* CF2/a-Al2O3, clean amorphous surface, coverage 0.90 per nm², reacted: split into CF (on Al and O) and F (on Al), 1 C-F bond opened: RPBE-D3//r2SCAN+rVV10 (remark: not checked against measurements; one small patch, and a learned potential made the glass; other products may be lower) reactive adsorption energy from the gas (negative if exothermic) -3.26 eV
* WF6 on GaAs(110) with full OH coverage of the top Ga atoms and full H coverage of the top As atoms (one per atom), coverage 0.74 per nm², reacted: WOF6 (with O from the surface, on Ga): rev-vdW-DF2//r2SCAN+rVV10 (remark: not checked against measurements; the surface is metastable, as it has a lower form; other products may be lower) reactive adsorption energy from the gas (negative if exothermic) -1.22 eV
* Ti(OiPr)4 adsorbed on Si0.5Ge0.5(100)-(2×1), with one Cl on each dimer atom, coverage 0.41 per nm², reacted: split into TiC9H21O3Cl (with Cl from the surface, unbound) and C3H7O (on Si), 1 Ti-O bond opened: RPBE-D3//r2SCAN+rVV10 (remark: not checked against measurements; one random arrangement of the alloy; other products may be lower) reactive adsorption energy from the gas (negative if exothermic) -0.70 eV
* HBr adsorbed on fluorinated wurtzite ZnO(0001), with 5.6 bridging F per nm², coverage 0.92 per nm², reacted: split into Br (on Zn) and H (on O), 1 Br-H bond opened: rev-vdW-DF2//r2SCAN+rVV10 (remark: not checked against measurements; the slab has an unscreened polarization field) reactive adsorption energy from the gas (negative if exothermic) -1.36 eV
* CF2 on AlN(10-10) with full NH2 coverage of the top Al atoms and full H coverage of the top N atoms (one per atom), coverage 1.08 per nm², reacted: CHF2 (with H from the surface, on N): HSE06-D3//r2SCAN+rVV10 (remark: not checked against measurements; other products may be lower) reactive adsorption energy from the gas (negative if exothermic) -3.07 eV
* N2O adsorbed on Ge(100)-(2×1), with one OH and one H on each dimer, and every OH on the same side of the row, coverage 0.78 per nm², reacted: split into N2 (unbound) and O (on Ge), 1 N-O bond opened: RPBE-D3//r2SCAN+rVV10 (remark: not checked against measurements; other products may be lower) reactive adsorption energy from the gas (negative if exothermic) -2.91 eV
* trisilylamine adsorbed on clean Cu(100), coverage 0.99 per nm², reacted: split into Si3NH8 (on Cu) and H (on Cu), 1 Si-H bond opened: r2SCAN+rVV10 (remark: this method missed its lab check; other products may be lower) reactive adsorption energy from the gas (negative if exothermic) -1.93 eV
* SiMe3Cl adsorbed on bare tetragonal W2N(001), of the β-Mo2N type, coverage 0.68 per nm², reacted: split into SiCH3 (on W), 2 × CH3 (on W) and Cl (on W), 2 Si-C and 1 Si-Cl bonds opened: rev-vdW-DF2 (remark: the same calculation in r2SCAN+rVV10 missed its lab check; the surface is metastable, as it has a lower form; other products may be lower) reactive adsorption energy from the gas (negative if exothermic) -3.08 eV
* BCl3 on the fully Si–F terminated Si(111) surface, coverage 0.87 per nm², reacted: split into BFCl2 (with F from the surface, unbound) and Cl (on Si), 1 B-Cl bond opened: HSE06-D3//r2SCAN+rVV10 (remark: not checked against measurements; an idealized termination; other products may be lower) reactive adsorption energy from the gas (negative if exothermic) -0.80 eV
* SiHCl3 adsorbed on bare β-Si3N4(0001), coverage 0.67 per nm², reacted: split into SiHCl2 (on N and Si) and Cl (on Si), 1 Si-Cl bond opened: r2SCAN+rVV10 (remark: not checked against measurements; the surface is metastable, as it has a lower form; other products may be lower) reactive adsorption energy from the gas (negative if exothermic) -3.94 eV
* Pt(MeCp)Me3 adsorbed on bare TiN(111), ending in Ti, coverage 1.08 per nm², reacted: split into PtC8H11 (on Ti), 2 × H (on Ti) and CH3 (on Ti), 4 Pt-C and 2 C-H bonds opened: r2SCAN+rVV10 (remark: this method missed its lab check; the slab's magnetism is unchecked; the slab's magnetism is probably much exaggerated; other products may be lower) reactive adsorption energy from the gas (negative if exothermic) -10.29 eV
* Zr(NMe2)4 adsorbed on GaN(0001), with OH on three in four of the top Ga atoms and H2O on the rest, coverage 0.95 per nm², reacted: ZrC8H26N4 (with H2 from the surface, on O): rev-vdW-DF2//r2SCAN+rVV10 (remark: not checked against measurements; the slab has an unscreened polarization field; the surface is metastable, as it has a lower form; other products may be lower) reactive adsorption energy from the gas (negative if exothermic) -2.78 eV